compound, symmetry, system, functional, magnetization M [Bohr magnetons per atom]
FeCoNi6B4, Amm2, at 12 GPa, GGA-PBEsol, 0.18